compound & symmetry & functional & plasma frequency [eV] & rms Fermi velocity [×10⁵ m/s] & resistivity times mean free path [×10⁻¹⁶ Ω m²] & lowest plasma frequency [eV] & highest plasma frequency [eV] & resistivity times mean free path along best axis [×10⁻¹⁶ Ω m²] \\
\hline
Y$_{2}$IrZnC & P4/mmm & r2SCAN & 4.03 & 4.66 & 16.0 & 3.88 & 4.32 & 13.9 \\